Ag₂Pb₃Se₄ (R3̄m) | r2SCAN+rVV10 | bulk modulus K: 58 GPa
SrGaSn (P6̄m2) | r2SCAN meta-GGA | bulk modulus K: 43 GPa
Sc₂Bi (I4/mmm) | r2SCAN meta-GGA | bulk modulus K: 65 GPa
HoNiO₃ (Pnma) | DFT (PBE) | bulk modulus K: 182 GPa